Simulation summary

LiSc2TaC2 (space group No. 194) was studied in r2SCAN meta-GGA, where its largest local moment equals 0.12 μB, its magnetization equals 0.11 T, its abs(P(EF)) equals 22 % and its energy by which FM order is favored over the best competing order equals 15 meV per magnetic atom.
K4Sr3Bi3Se10 (space group No. 12) was studied in r²SCAN+rVV10, where its mass per unit volume equals 5.02 g/cm^3, its energy relative to the most stable decomposition products equals 64 meV per atom, its energy of cohesion equals 3.53 eV per atom and its N(EF) equals 0.69 per eV per atom.
Bi2Th5S13 (space group No. 164) was studied in r²SCAN+rVV10, where its magnetization M equals 0.00 μ_B/atom.
Ta2Os2Ga (space group R-3m) was studied in r2SCAN meta-GGA, where its formation energy from the elements equals -0.33 eV per atom.
Within HSE06 hybrid DFT, Cs3LiPb4 (space group No. 63) is found to have a calculated band gap of 0.13 eV.
In the lab, PbI2 (P-3m1) shows a band gap of 2.3 eV. Within HSE06 hybrid DFT, 12R-PbI2 is found to have a calculated band gap of 2.94 eV.
Ca2VO4Cl (space group No. 57) was studied in r2SCAN meta-GGA, where its magnetization M equals 0.00 μ_B/atom.
MoFeB (space group No. 62) (spin polarisation off) was studied in GGA-PBE, where its formation energy from the elements equals -0.37 eV per atom.
Within r²SCAN+U, Sr5Ni2Fe2O11 (space group No. 139) is found to have a magnetization M of 0.00 μ_B/atom.
Within r2SCAN meta-GGA, BaAu2Si2 (space group I4/mmm) is found to have a formation energy from the elements of -0.47 eV per atom.
Experiment gives CuFe2O4 (phase not stated) a formation enthalpy of -1.431 eV/atom (298 K). CuFe2O4 (space group No. 74) was studied in a learned potential, on a structure that the potential relaxed and DFT didn't, where its V_MLIP (MLIP-relaxed geometry, not DFT-relaxed) equals 10.37 Å3/atom, its MLIP formation energy (MLIP-relaxed structure, no DFT relaxation) equals -1.430 eV per atom and its machine-learned force field energy above the hull of competing phases (MLFF-optimised geometry, not optimised by DFT) equals 40 meV per atom.
Within r2SCAN meta-GGA, NbVSe4 (space group No. 187) is found to have a largest local moment of 1.12 μB, a magnetization of 0.17 T, an abs(P(EF)) of 18 % and an energy by which FM order is favored over the best competing order of 25 meV per magnetic atom.
As measured, MnF4 (phase not stated) has a formation enthalpy of -1108 kJ/mol (298 K). MnF4 (space group No. 139) was studied in r2SCAN meta-GGA, where its formation energy from the elements equals -2.46 eV per atom.
Ce2TcSi3 (space group No. 191) was studied in GGA-PBE, where its mass per unit volume equals 6.43 g/cm^3, its energy relative to the most stable decomposition products equals 53 meV per atom, its energy of cohesion equals 5.53 eV per atom and its N(EF) equals 1.17 per eV per atom.
Within r2SCAN meta-GGA, TlCrMo2O8 (space group No. 147) is found to have an average volume per atom of 16.6 Å3/atom.
Within GGA-PBE, Y2NiAs2 (space group No. 194) is found to have an average volume per atom of 20.8 Å3/atom.
Within HSE06+D3, Na2BiO2Cl (space group No. 2) is found to have a magnetization M of 0.00 μ_B/atom.
sulvanite-type Cu3TaTe4 was studied in r2SCAN meta-GGA, where its mass per unit volume equals 6.91 g/cm^3, its energy relative to the most stable decomposition products equals -91 meV per atom and its energy of cohesion equals 3.92 eV per atom.
CuNi2O4 (space group No. 10) was studied in r2SCAN meta-GGA, where its formation energy from the elements equals -0.95 eV per atom.
Within HSE06 hybrid DFT, Cs4MgBi2 (space group No. 166) is found to have a calculated band gap of 0.83 eV.
Within r2SCAN meta-GGA, TlCdF3 (space group No. 99) is found to have a magnetization M of 0.00 μ_B/atom.
Within r²SCAN+D4, (C6H2O2Cl2)(Br2) (space group P-1) is found to have a magnetization M of 0.00 μ_B/atom.
Within r2SCAN meta-GGA, Tl4Mo3Se3 (space group P63/m) is found to have a magnetization M of 0.00 μ_B/atom.
EuTa2O6 (space group No. 123) was studied in r²SCAN+U, with Eu²⁺ and U = 5 eV, where its position of the lowest unoccupied 4f level (r2SCAN+U) equals 12.7 eV and its top of the occupied 4f states (r2SCAN+U) equals 2.0 eV.
Within r2SCAN meta-GGA, FePd2 (space group No. 164) is found to have a formation energy from the elements of -0.11 eV per atom.
AuBe5-type LuCu5 was studied in r2SCAN meta-GGA, where its mass per unit volume equals 9.94 g/cm^3, its energy of cohesion equals 4.15 eV per atom and its N(EF) equals 0.54 per eV per atom.
Within r²SCAN+U, MgZr5V4F30 (space group No. 148) is found to have a modulus of elasticity in shear of 19.3 GPa and a modulus of elasticity in tension of 30.9 GPa.
Rh2PdSn (space group No. 225) was studied in r2SCAN meta-GGA, where its largest local moment equals 0.31 μB, its magnetization equals 0.13 T, its abs(P(EF)) equals 67 % and its energy by which FM order is favored over the best competing order equals 9 meV per magnetic atom.
CsHgSbSe3 (space group No. 14) was studied in r²SCAN+rVV10, where its mass per unit volume equals 5.87 g/cm^3, its energy relative to the most stable decomposition products equals -9 meV per atom and its energy of cohesion equals 2.73 eV per atom.
Within r²SCAN+U+rVV10, Ni2PdO3 (space group P-3m1) is found to have a formation energy from the elements of -0.86 eV per atom.
LiBaBr3 (space group I4/mcm) was studied in r²SCAN+rVV10, where its average volume per atom equals 27.7 Å3/atom.
In the lab, SrFe2As2 (I4/mmm) shows an ordered moment of 0.94 μB (for Fe). Within r2SCAN meta-GGA, SrFe2As2 (space group No. 139) is found to have a largest local moment of 2.86 μB, a magnetization of 0.00 T, an abs(P(EF)) of 0.0 % and an energy by which FM order is favored over the best competing order of -225.9 meV per magnetic atom.